Q: What does HSE06 with spin–orbit coupling give for electrons as charge carriers in luzonite Ga3AlAs4 (P-43m, No. 215)?
A: The Seebeck coefficient at 900 K (doping 1e+18 per cm³) is -531 μV/K, the Seebeck coefficient at 900 K (doping 1e+19 per cm³) is -345 μV/K and the Seebeck coefficient at 900 K (doping 1e+20 per cm³) is -198 μV/K.